Simulation summary

Crystal & Symmetry & Case & Method & Remark & Result \\
\hline
HZO (HfZrO$_{4}$) & #7 & H interstitial defect adjacent to interstitial O, polar orthorhombic phase, alternating Hf and Zr (001) planes, -1 charge state, 3-fold coordinated O site, C1 symmetry & HSE06 at r2SCAN's lattice & further local modes may be missing & distance H···O (to the nearest acceptor that the defect's H faces) 1.623 Å; bond length O-H (at the defect) 0.979 Å \\
SiMe3Cl adsorbed on AlN(0001), with NH2 on three in four of the top Al atoms and NH3 on the rest & - & 1.00 intact molecules per nm² & ωB97M-V//r2SCAN+rVV10 & not checked against measurements; the slab has an unscreened polarization field & adsorption energy (negative if bound) -0.46 eV \\